Task: estimate the HSE06 result for Mg on Ag's site in Ag2MgSiS4 [I-4] (site 2a at 0 0 0).
Answer: transition level ε(+/0) measured from the VBM 2.87 eV and transition level ε(+/0) measured down from the CBM 0.06 eV

Q: What does PBE0 give for the fluorine–zirconium complex (F_O–Zr_Sc) in cubic Sc₂O₃ [No. 206]?
A: The transition level ε(2+/+) measured from the VBM is 5.11 eV, the transition level ε(+/0) measured from the VBM is 5.17 eV, the transition level ε(0/-) measured from the VBM is 5.89 eV and the transition level ε(-/2-) measured from the VBM is 5.92 eV.

Task: estimate the HSE06 result for the nitrogen–nitrogen complex (N_O–N_O) in argutite (GeO₂) (remark: the host may rearrange around N_O–N_O(+4); the host may rearrange around N_O(+4)).
Answer: E_bind for (N_O–N_O)[4+] formed from N_O[0] + N_O[4+] (positive = bound) 3.02 eV

Task: estimate the r2SCAN with HSE06 band edges result for N on O's site in SrCaO2 [I41/amd] (in the growth that favours it most).
Answer: formation energy in the +3 charge state with the Fermi level at the valence band maximum -1.30 eV, formation energy in the +2 charge state with the Fermi level at the valence band maximum -1.19 eV, formation energy in the +1 charge state with the Fermi level at the valence band maximum -0.12 eV, formation energy in the 0 charge state with the Fermi level at the valence band maximum 1.00 eV and formation energy in the -1 charge state with the Fermi level at the valence band maximum 3.62 eV

Task: estimate the r2SCAN result for the random-alloy phase of Lu₀.₇Bi₁.₃Sn₂O₇ [No. 227] (remark: The cell didn't keep the structure that is given, since the atoms of one kind of site moved 0.27 Å together, so its values are those of a distorted form).
Answer: enthalpy of mixing -9.1 meV per atom, alloy interaction parameter -0.220 eV per shared site, ρ_calc 8.35 g/cm^3 and volume expansion relative to Vegard's rule 1.9 %

Q: What does HSE06 give for a (001) slab of tetragonal Hg₄MgTe₅ [No. 119] (a half-occupied layer of Hg termination above Te, Hg, Te and Mg, from the bulk band edges)?
A: The electron affinity (EA) is 4.7 eV.

Task: estimate the r2SCAN result for the random-alloy phase of FeSi₀.₇₃₃Ti₀.₂₆₇ [No. 221].
Answer: atomic volume 11 A^3/atom

Task: estimate the r2SCAN result for a (101) slab of orthorhombic BiSrO₂Br [No. 63] (BiSrO2Br termination above BiSrO2Br).
Answer: calculated energy gap at the surface 3.18 eV